Simulation summary

hydroxylated β-Ga2O3 substrate, (010) face, OH site density 5.8 nm^-2 (terminal) and 5.8 nm^-2 (bridging), reaction O-H* + (O)2GaMe* → (O)3Ga* + CH4 (later ligand exchange; following O-H* + GaMe3 → O-GaMe2* + CH4 and then O-H* + O-GaMe2* → (O)2GaMe* + CH4; the grafted Ga is bonded to two O and two OH of the surface), surface cell area 1.37 nm² / transition-state theory on HSE06-D3(BJ)//r2SCAN+rVV10 (remark: r2SCAN+rVV10 missed its lab check on barriers) / log10 of the rate constant of crossing the barrier in s⁻¹ (100 °C): -7.4 / log10 of the rate constant of crossing the barrier in s⁻¹ (200 °C): -3.2 / log10 of the rate constant of crossing the barrier in s⁻¹ (300 °C): -0.4 / log10 of the rate constant of crossing the barrier in s⁻¹ (400 °C): 1.5
methylated a-SiO2 (SiOCH model) with 2.8 Si-CH3 and 1.4 OH per nm², octylphosphonic acid adsorbed, 2.90 nm² slab cell, gas phase at 10 Pa / transition-state theory on optB88-vdW//r2SCAN+rVV10 (remark: not checked against measurements; one patch of a glass that a learned potential made; the slab may have a lower form) / log10 of the equilibrium fractional coverage by the intact molecule, ignoring reactions (250 °C): -0.8
fluorinated hexagonal wurtzite (P6_3mc) ZnO(10-10) with 11.9 F/nm², top Zn atom (originally bonded to 4 F and 1 O) carrying 1 Br (the surface has 1 F fewer), surface unit cell of 1.34 nm² / r2SCAN+rVV10 (remark: the surface is metastable, as it has a lower form) / Bader charge of the Zn atom: 1.33 e / outward displacement of the Zn atom: 0.05 Å / length of the Zn atom's shortest bond to the surface: 1.94 Å / number of the Zn atom's remaining bonds to the surface: 4
alpha-Al2O3 [R-3c], vacancy of Al, charge 0, spin 3/2, about C3 symmetry, nucleus: Al with 6 O at 1.82 to 1.98 Å, 1.93 Å from the atom with the most spin, mean of 3 alike / HSE06 (remark: the ground state is unsure) / quadrupole coupling eQVzz/h of ²⁷Al: 3.12 MHz / field-gradient asymmetry η: 0.64 / net spin on the atom (in its Voronoi cell): -0.006 electrons / net s spin on the atom (in its PAW sphere): -0.003 electrons / net p spin on the atom (in its PAW sphere): -0.004 electrons
the reaction CH3C* → CH2C* + H* on Si-terminated tetragonal MoSi2(112) / r2SCAN+rVV10//rev-vdW-DF2 (remark: the same calculation in rev-vdW-DF2 missed its lab check) / activation barrier from the adsorbed reactant: 1.39 eV
titanium disilicide (TiSi2) [No. 70], interstitial N (N_{i}) diffusion, a < b < c / r2SCAN (remark: not checked against measurements) / migration barrier for diffusion within the (001) plane (without zero-point energy): 1.02 eV / migration barrier for diffusion within the (001) plane (with zero-point energy): 0.98 eV
rhodium silicide (RhSi) [No. 198], Si interstitial / r2SCAN (remark: not checked against measurements; its lowest form is Si on Rh's site plus Rh interstitial) / migration volume: -2.2 Å³ / Vineyard attempt frequency: 340 THz / magnitude of the saddle's imaginary frequency: 1.8 THz
self-trapped holes (a peroxide at charge +2) in amorphous InGaZnO4 of low density (4.75 g/cm³), on atoms within a few Å of an O site at the top of the valence band, originally bonded to Zn at 1.92 Å, Zn at 1.94 Å, In at 2.12 Å, Fermi level at the conduction band minimum, against the perfect film / r2SCAN (remark: a learned potential made the glass; not checked against measurements, and a related check on crystals missed; one site in one model; includes a lasting rearrangement of the glass; the holes would rather be in the valence band) / formation energy (charge +2): 3.24 eV
N2 adsorbed on bare Mo(110), coverage 0.89 per nm², intact / rev-vdW-DF2 / shortest bond from adsorbate N to surface Mo: 2.07 Å
rock salt Al0.67Sc0.33N with La on 16.7% of the cation sites, stress-free, one quasi-random Al24Sc16La8N48 cell / r2SCAN+rVV10 / effective coordination number of Al: 4.5 / mean bond length of Al: 2.003 Å / effective coordination number of Sc: 5.3 / mean bond length of Sc: 2.204 Å / effective coordination number of La: 5.4 / mean bond length of La: 2.469 Å
C vacancy with 3 N in place of 3 Si beside it near the interface of SiO2 on the polar faces of 4H-SiC, 3.8 Å deep in 4H-SiC, interface 1, Si-face (0001) 4H-SiC/SiO2 / r2SCAN (remark: one site in one model; shallow levels aren't counted; the defect moves or rebonds away from this site; includes a wider rearrangement of the stack; probably a metastable form; a broken-symmetry spin state) / stable charge with the Fermi level at the VBM of 4H-SiC: 3 e / stable charge with the Fermi level at the CBM of 4H-SiC: -3 e
two-atom system of uncharged O and Bi in free space, lowest state found, impact parameter b = 0, vs. Ecm / scalar-relativistic PBE0 (remark: not checked against measurements; lacks spin-orbit coupling, which matters here) / distance of closest approach (at 1 eV): 1.533 Å / distance of closest approach (at 3 eV): 1.481 Å / distance of closest approach (at 10 eV): 1.364 Å / distance of closest approach (at 30 eV): 1.199 Å / distance of closest approach (at 100 eV): 0.961 Å
clean (0001) surface of ruthenium, reaction Hf(NMe2)4 → C8H23HfN4* + H* (by C-H scission; Hf(NMe2)4 = tetrakis(dimethylamido)hafnium) at a full inhibitor layer of trimethoxy(propyl)silane (bound by Si(nPr)(OMe)3 → SiC6H15O3* + ½ H2; 1.9 per nm²), less one molecule per cell,, 1.57 nm² surface unit cell / optB88-vdW//r2SCAN+rVV10 (remark: not checked against measurements) / reaction energy (from the separated reactants to the adsorbed products): -2.06 eV
slab model of the monoclinic Hf0.5Zr0.5O2 (011) surface (P21/c, free-standing, 8 cation layers), alternately stacked hafnium and zirconium planes, uncoated / LDA on r2SCAN+rVV10 geometries (remark: not checked against measurements) / surface energy (mean of both faces): 1.76 J/m² / energy relative to the bulk monoclinic (P21/c) phase: 515.3 meV per cation / magnitude of the difference between its faces' vacuum levels: 0.01 eV
pristine (0001) facet of Co, ordered monolayer of the thiol C12H23F3S (R-SH → RS* + ½ H2, R = 12,12,12-trifluorododecyl), 1-molecule cell, 4.76 molecules/nm² / optB88-vdW on rev-vdW-DF2 geometries (remark: not checked against measurements; uncertain by about 0.2 μB) / change in the ferromagnetic slab's spin moment on coating: -0.7 μB per molecule
monoclinic hafnia [No. 14], S substitutional on O, O sublattice position coordinated by 3 Hf atoms, mean separation 2.08 Å, total spin magnetization 0 μB (charge state +4), 1 μB (charge state +3), metastable state of the +3 defect / HSE06 + one-dimensional multiphonon theory (remark: it has rearranged away from the named sites; the same atoms are lower as another defect; one charge is never the lowest (negative U); the host also self-traps holes; the repulsion is overstated; depends on where the coupling is taken; such values missed their lab check badly, and real capture can be far faster) / direct multiphonon capture cross-section at 300 K (hole capture at charge +3): 2.8e-23 cm² / direct multiphonon capture cross-section at 450 K (hole capture at charge +3): 4.3e-22 cm² / direct multiphonon capture coefficient at 300 K (hole capture at charge +3): 1.8e-16 cm³/s / activation energy of the capture cross-section near 300 K (hole capture at charge +3): 0.19 eV